rhombohedral V6Mo in R-3, No. 148, +3% biaxial strain parallel to (0001); DFT (r2SCAN) (remark: without LO-TO splitting); top optical phonon 249 cm⁻¹
tetragonal CdIn2SiN4 in I-42m, No. 121, P = 15 GPa; DFT (LDA) (remark: without LO-TO splitting); top optical phonon 880 cm⁻¹
orthorhombic Cu3BiS2Te2 in Cmm2, No. 35; DFT (r2SCAN) (remark: without LO-TO splitting); top optical phonon 335 cm⁻¹
BaAg2GeSSe3 in P1, -1% uniaxial strain along [100]; DFT (r2SCAN) (remark: without LO-TO splitting); top optical phonon 373 cm⁻¹
monoclinic ScBS3 in C2/m, No. 12; DFT (r2SCAN) (remark: without LO-TO splitting); top optical phonon 693 cm⁻¹
Ni2CuSn in I4/mmm; DFT (PBEsol) (remark: without LO-TO splitting); top optical phonon 247 cm⁻¹
perovskite lanthanum yttriate, -2.4% biaxial strain parallel to (001); DFT (r2SCAN) (remark: without LO-TO splitting); top optical phonon 630 cm⁻¹
AlO in I4/mmm; DFT (PBEsol) (remark: without LO-TO splitting); top optical phonon 657 cm⁻¹
tetragonal BaMn2Bi2 in I4/mmm, No. 139, P = 0.5 GPa; DFT (PBEsol) (remark: without LO-TO splitting); top optical phonon 193 cm⁻¹
cubic ZnLi3 in Pm-3m, No. 221, in the ZnAg3 lattice; DFT (r2SCAN) (remark: without LO-TO splitting); top optical phonon 412 cm⁻¹
trigonal SiGe4C in P3m1, No. 156, P = 3 GPa; DFT (r2SCAN) (remark: without LO-TO splitting); top optical phonon 662 cm⁻¹
Ti2HfMoC4 in P2/m; DFT (PBEsol) (remark: without LO-TO splitting); top optical phonon 733 cm⁻¹
AgZnPO4 in I-4, -0.8% biaxial strain in the (001) plane; r2SCAN+D3(BJ) (remark: without LO-TO splitting); top optical phonon 1028 cm⁻¹
orthorhombic ScOBr (scandium oxide bromide) in Imma, No. 74; r2SCAN+D3(BJ) (remark: without LO-TO splitting); top optical phonon 582 cm⁻¹
trigonal NbRuMo4 in P3m1, No. 156; PET-MAD-S 1.6 (machine-learned potential) (remark: without LO-TO splitting); top optical phonon 215 cm⁻¹
Li3Au4Zn in P4/mmm; PET-MAD-S 1.6 (machine-learned potential) (remark: without LO-TO splitting); top optical phonon 416 cm⁻¹